DFT results

r2SCAN run on (001) Pd4Se surface [No. 114], 8.5 Å slab finished: DOS near E_F (about ±0.2 eV) = 0.662 states/eV per atom
r2SCAN run on Sr2NiTeO6 [I4/m] (remark: not the ground state) finished: maximum local spin moment = 1.668 μ_B
PBEsol run on Al [Fm-3m], Pb substituting for Al, 6.25% Pb finished: DOS near E_F (about ±0.4 eV) = 0.399 states/eV per atom
MACE-MPA-0 (machine-learned potential) run on (100) Al5Co2 surface [No. 12], 8.4 Å slab finished: γ_surf = 1.42 J/m²